Calculated properties

tetragonal (P42/nmc) ZrO2, clamped to the polar phase's (011) plane at -3% biaxial strain, in its own lowest orientation
functional: r2SCAN+rVV10
volume per cation site: 33.57 Å³
mean in-plane stress (positive if tensile): -2.7 GPa